Computed values

At the ωB97M-V//PBE0-D3(BJ) level, the gas-phase reaction AlMeCl2 + HF → AlFCl2 + CH4 (remark: not checked against measurements; the reactants first form a complex; the barrier from the reactants' complex may be much higher) shows a Δ‡G (one step, 298 K, 1 bar, from separated reactants) of 28 kJ mol⁻¹.